First-principles data

4H-SiC, substitutional ruthenium impurity at the silicon site, 4H polytype, hexagonal (h) Si site, charge +1, 1 unpaired electron by hybrid DFT (HSE06) (remark: rough, as its electronic state depends on the k-points; the force constants are rough) → stretching force constant between Ru and C (the 3 nearest C) 12.1 eV/Å², stretching force constant between Ru and C (the 4th nearest C) 12.1 eV/Å²